| Formula | Case | Functional | Remark | Result |
|---|---|---|---|---|
| reaction CH3C(CH2)C(CH3)CH3* → dmbd* + H* on Ru(10-15) | dmbd: 2,3-dimethylbutadiene | r2SCAN+rVV10//rev-vdW-DF2 | the same calculation in rev-vdW-DF2 missed its lab check | Ea from the adsorbed reactant 0.08 eV |
| reaction Ir(EtCp)(cod)* → Ir(cod)* + (EtCp)* on Ir(111) | cod: 1,5-cyclooctadiene | optB88-vdW//rev-vdW-DF2 | the same calculation in rev-vdW-DF2 missed its lab check; the saddle is mainly another motion than the bond's breaking | Ea from the adsorbed reactant 0.90 eV; ETS − E(gas-phase reactant) -0.56 eV |
| the reaction SiF4* → SiF3* + F* on Mo(321) | - | RPBE//rev-vdW-DF2 | the saddle is mainly another motion than the bond's breaking; the reactant is unbound in this method, so this means little | Ea from the adsorbed reactant 0.26 eV |
| splitting of the cyclic adsorbate CH₂CHCHCHCHCH into adsorbed C₆H₆ and one hydrogen adatom on the (111) face of rhodium | - | r2SCAN+rVV10//rev-vdW-DF2 | the same calculation in rev-vdW-DF2 missed its lab check; the slab's lower magnetic state isn't used | Ea from the adsorbed reactant 0.33 eV |
| SiHI(ads) → SiH(ads) + I(ads) on hexagonal MoSi₂(101̄1) (Si termination) | - | rev-vdW-DF2 | this method missed its lab check; the surface itself rearranges | Ea from the adsorbed reactant 0.34 eV |